Computed values

Ho2SiO4Te (Pbcm) / HSE (remark: 4f levels left out) / computed band gap 2.77 eV
La12Sc8Al11BO48 (I-4) / HSE / computed band gap 4.99 eV
Na2ZrO3 (C2/m) / r²SCAN / computed band gap 5.03 eV
Na3LiBi4Se8 (R-3m) / HSE / computed band gap 1.68 eV
Se48S7 (C2) / HSE / computed band gap 2.60 eV
In4AsP3 (P-43m) / r2SCAN+rVV10 / computed band gap 0.81 eV
Cd4Te3S (Pmm2) / HSE / computed band gap 1.35 eV
TiWO5 (C2/m) / HSE / computed band gap 3.06 eV
BaYAgSeS2 (P21/m) / DD-RSH-CAM with spin-orbit coupling / computed band gap 1.99 eV
NaLiY2C2 (I4/mmm) / r²SCAN / computed band gap 0.30 eV
MgCd2BeTe4 (I-4) / r2SCAN+rVV10 / computed band gap 2.11 eV
NaLiLa6Co4Zn2B4 (P4mm) / r2SCAN+rVV10 / computed band gap 0.00 eV
Mn3Co4Al (I4/mmm) / r²SCAN / computed band gap 0.00 eV
B2O3 (diboron trioxide) (P-6), non-spin-polarized / r²SCAN / computed band gap 6.53 eV [expt.: B2O3 (amorphous): optical gap 7.2 eV]
Sr2IrO4 (distrontium iridium tetroxide) (P-62m) / HSE / computed band gap 1.45 eV [expt.: Sr2IrO4 (I41/acd): band gap 0.62 eV (approximate value)]
Li2Ca5(CO3)6·2H2O (P21/c) / HSE06+D3 / computed band gap 6.55 eV